First-principles data

GaN, F_N, net charge +2 e | r²SCAN | F off-site displacement Δr: 0.02 Å